Simulation summary

Cu2BeSnSe4 [I-4] / r2SCAN+rVV10 / shear elastic modulus 31 GPa / modulus of elasticity 81 GPa
Ca10NiCr9O38(O2) [C2] / r2SCAN+U / shear elastic modulus 29 GPa / modulus of elasticity 77 GPa
HgCdSeS [I2_12_12_1] / r2SCAN+rVV10 / shear elastic modulus 14 GPa / modulus of elasticity 39 GPa
Y4SbTe4 [I4/m] / DFT (PBEsol) / shear elastic modulus 30 GPa / modulus of elasticity 74 GPa
rhenium gallium silicide ReGaSi [Fdd2] / r2SCAN+rVV10 / shear elastic modulus 126 GPa / modulus of elasticity 319 GPa
lithium vanadium oxide LiVO2 [C2/m] / r2SCAN+U / shear elastic modulus 82 GPa / modulus of elasticity 203 GPa
Cu4AgAu3 [I4/mmm] / DFT (r2SCAN) / shear elastic modulus 34 GPa / modulus of elasticity 96 GPa
barium hafnium osmium oxide Ba2HfOsO6 [Fm-3m] / DFT (r2SCAN) / shear elastic modulus 92 GPa / modulus of elasticity 238 GPa
Zr9O2N4 [P-3c1] / DFT (r2SCAN) / shear elastic modulus 119 GPa / modulus of elasticity 297 GPa
LaY2S4 [R-3m] / r2SCAN+rVV10 / shear elastic modulus 20 GPa / modulus of elasticity 51 GPa
nickel thorium nitride NiTh2N3 [Immm] / DFT (r2SCAN) / shear elastic modulus 96 GPa / modulus of elasticity 248 GPa
titanium tungsten oxide TiW2O6 [P2_1/c] / DFT (r2SCAN) / shear elastic modulus 118 GPa / modulus of elasticity 307 GPa
tungsten carbide W26C27 [P-6m2] / DFT (r2SCAN) / shear elastic modulus 263 GPa / modulus of elasticity 642 GPa
Ba3Sc2Cu6In2O5 [Pmm2] / DFT (PBEsol) / shear elastic modulus 41 GPa / modulus of elasticity 104 GPa
Ta-Ni-Be compound TaNi2Be [P6_3/mmc] / DFT (PBEsol) / shear elastic modulus 74 GPa / modulus of elasticity 200 GPa
InAsS4 [I-4] / r2SCAN+rVV10 / shear elastic modulus 12 GPa / modulus of elasticity 31 GPa